Ga₂Zn₂O₅ (space group R3m), -1.5% biaxial strain in the (10-10) plane | HSE06 | calculated Eg 3.06 eV
Rb2K2Na4Se3S (space group I4mm) | r2SCAN | calculated Eg 2.66 eV
Ga₂NiZr₆ (space group P6̄2m) | PBEsol+DMFT | largest persistent d-electron local moment in the paramagnet 0.029 μB | largest instantaneous d-shell magnetic moment 1.067 μB | quasiparticle mass enhancement factor m*/mb 1.012
LiBTiO₄ (space group I4̄) | PBEsol | static k value 8.0
Bi₂CsF₇ (space group Cmmm), -0.75% uniaxial strain along [001] | HSE06+BSE | binding energy of the lowest zero-momentum exciton 0.979 eV | EX (lowest bright state) 3.943 eV | RI at 589 nm (incl. excitons) 1.889
GaInSrSe₄ (space group I222) | r2SCAN | ε∞ (isotropic average) 5.885 | orientationally averaged refractive index in the long-wavelength limit 2.426
Na2SnGeCl6 (space group R3), on the lattice of Na2SnGeBr6 | HSE06 (remark: doubtful: a control may not isolate what it is meant to, or may not be quite as described) | calculated Eg 5.18 eV
Au₆PdCd (space group I4/mmm), at 4 GPa | WC (remark: doubtful) | electronic density of states near the Fermi level (within about 0.2 eV) 0.307 states/eV per atom
MnAlPb (space group Pnma) | r2SCAN | cell volume per atom 20.8 A^3/atom
Zn₂Cu₃Ta (space group P4/mmm) | AM05 | electronic density of states near the Fermi level (within about 0.4 eV) 0.425 states/eV per atom
AuLi₂H₅ (space group I4mm) | MS2 | formation energy -0.08 eV/atom
brookite (TiO₂), +1.6% uniaxial strain along [001] | r2SCAN+D3(BJ)-ATM | calculated direct band gap 2.748 eV; vs experimental value: unstrained TiO2 (brookite, Pbca): band gap = 3.0 eV
KNaGe2H6 (space group Pm) | SG4 (remark: doubtful: the cell and its end members may not have kept one structure) | alloy formation enthalpy from the P21/m parent compounds KGeH₃ and NaGeH₃ 10.13 meV per atom
Ag₂Si (space group Immm) | r2SCAN | formation energy 0.30 eV/atom
In₃Te₄ (space group R3̄m) | r2SCAN+D3(BJ) | cell volume per atom 31.0 A^3/atom
NiYAs (space group P6₃/mmc) | HSE06 | compression modulus 117 GPa
InFeF6 (space group P-1), -0.5% uniaxial strain along [11-20] | HSE06 | c-axis lattice parameter 5.605 Å | calculated density 3.967 g/cm^3 | avg. NN distance rNN 1.950 Å | shortest F–neighbor distance in the first coordination shell 1.932 Å | longest F bond length in the first coordination shell 2.076 Å
CrCe₃N (space group Pm3̄m), on the lattice of Ce3AlN | PBEsol+SOC | magnetic moment per atom 0.41 μ_B/atom
LiMgPdSn-type CoFeVSi, on the lattice of VFeCoGa | r2SCAN | electronic density of states near the Fermi level (within about 0.2 eV) 0.311 states/eV per atom | ⟨vF⟩ 2.291 10⁵ m/s | spin polarisation near the Fermi level 87.05 % | maximum spin magnetic moment on a single atom 1.253 μB
ordered HgS₀.₂₅Te₀.₇₅ (space group Cm) | PBEsol | formation energy -0.13 eV/atom
AlB₃As₄ (space group R3m), at 20 GPa | GFN1-xTB (tight binding) | electronic density of states near the Fermi level (within about 0.2 eV) 0.089 states/eV per atom
AlInSTe (space group Pm), +1% biaxial strain in the (001) plane, other dimensions held | PBEsol | E_strained − E_unstrained 0.882 meV per atom | average in-plane normal stress (+ tensile, − compressive) 0.547 GPa
BiZnO₂I (space group I4mm) | r2SCAN+D4 (remark: without LO-TO splitting) | highest phonon wavenumber at q = 0 (without LO–TO splitting) 494 1/cm
Ge₅Si (space group I4̄m2), +0.8% biaxial strain in the (001) plane | HSE06 | calculated Eg 0.94 eV
TiPt4Al (space group Cmmm), +1% biaxial strain in the (001) plane | optB88-vdW | electronic density of states near the Fermi level (within about 0.2 eV) 0.433 states/eV per atom
BaIr2Sb2 (space group I4/mmm) | HISS | electronic density of states near the Fermi level (within about 0.2 eV) 0.406 states/eV per atom
V₂TaSi₆ (space group C222) | r2SCAN+SOC | calculated Eg 0.00 eV
CuCl₃ (space group C2/m), -3.6% uniaxial strain along [001] | PBEsol+SOC | maximum spin magnetic moment on a single atom 0.655 μB | maximum magnitude of the site-projected orbital moment 0.051 μB
Al₃Ru (space group P3̄m1) | M06-SX | calculated Eg 0.00 eV
Ru₂LaBGe₂ (space group P4/mmm) | HISS | calculated Eg 0.00 eV
Ag₄HF₃ (space group Pm3̄m) | PBEsol | formation energy -0.50 eV/atom
Pt₅CdP (space group P4/mmm) | HSE06 | formation energy -0.51 eV/atom